## 4H-SiC (P63mc), (10-10) surface, 5.3 Å film, hydrogen-capped
LDA results
remark: doubtful: it includes the strain energy of another functional's geometry
surface energy relative to the bulk and H2 molecules: -0.147 J/m²

## SiGe (Cm), (010) surface, 7.9 Å film, hydrogen-capped
GGA-PBE results
remark: doubtful: it includes the strain energy of another functional's geometry
surface energy relative to the bulk and H2 molecules: 0.240 J/m²

## diamond-cubic Ge (Fd-3m), (001) surface, 5.8 Å film, hydrogen-capped
rSCAN results
remark: doubtful: it includes the strain energy of another functional's geometry
surface energy relative to the bulk and H2 molecules: 0.557 J/m²